Computed values

Within r2SCAN, La8IrCu2 [C2/m] is found to have a spectral reflectance R(λ) at 450 nm of 54 %, a spectral reflectance R(λ) at 550 nm of 64 %, a spectral reflectance R(λ) at 633 nm of 65 % and a spectral reflectance R(λ) at 650 nm of 65 %.

Within r2SCAN, CrFe12Ge3 [Pm-3m] is found to have a shortest Cr–Fe bond length of 2.47 Å, a dNN(Fe–Fe) of 2.48 Å and a shortest Fe–Ge bond length of 2.50 Å.

SrAu2Zn2In [P-3m1] was studied in r2SCAN, where its L* value equals 87, its CIELAB red-green coordinate a* equals -2, its CIELAB b* equals 4 and its CIE 1976 a,b chroma equals 4.

Within r2SCAN, Y8AsP3S4 [R-3m] is found to have a formation energy of -2.1 eV/atom.

Within r2SCAN, Ba2Au6GeSb [C2/m] is found to have a germanium 4p occupation number per atom of 3.3, a band center ε_4p − EF of occupied Ge states of -3.53 eV, an antimony 5s occupation number per atom of 1.8, a band center ε_5s − EF of occupied Sb states of -9.62 eV, an antimony 5p occupation number per atom of 3.9 and a band center ε_5p − EF of occupied Sb states of -3.46 eV.

Within r2SCAN+rVV10, Na3DyTm2Te6 [C2/m] (remark: 4f levels left out) is found to have a formation energy relative to the convex hull of 0.0 meV atom⁻¹, a ρ of 6.06 g/cm^3 and a formation energy with SOC of -1.538 eV/atom.

RhPtCu2 [C2/m] was studied in r2SCAN, where its rhodium 4d occupation number per atom equals 8.4, its band center ε_4d − EF of occupied Rh states equals -2.49 eV, its platinum 5d occupation number per atom equals 9.0, its band center ε_5d − EF of occupied Pt states equals -3.58 eV, its copper 3d occupation number per atom equals 9.7 and its band center ε_3d − EF of occupied Cu states equals -2.43 eV.

MgNb3S6 [P6322] was studied in r2SCAN, where its niobium 4d occupation number per atom equals 4.1, its sulfur 3p occupation number per atom equals 4.6 and its band center ε_3p − EF of occupied S states equals -3.62 eV.

Within r2SCAN, LaRh3Si2 [P6/mmm] is found to have an ε2 at 3 eV excluding the intraband (Drude) term of 10 and an ε2 at 5 eV excluding the intraband (Drude) term of 7.3.

Fr2NpI6 [Fm-3m] was studied in r2SCAN+rVV10, where its shortest Np–I bond length equals 2.99 Å and its shortest Fr–I bond length equals 4.19 Å.

LaPd [Cmcm] was studied in r2SCAN, where its EFG tensor eigenvalue Vzz for La equals -2.97 ×10²¹ V/m², its asymmetry parameter of the electric field gradient at La equals 0.77, its magnitude of e²qQ/h at the La site equals 14.8 MHz and its highest pure quadrupole resonance frequency of lanthanum equals 2.98 MHz.

InGaWO6 [P-31c] was studied in r2SCAN shifted to the HSE06 gap, where its zero-frequency electronic refractive index equals 2.18, its ion-clamped dielectric constant equals 4.76, its index of refraction n for 589 nm light equals 2.26, its Δn (long-wavelength limit) equals 0.093, its birefringence at 589 nm equals 0.099 and its Vd equals 21.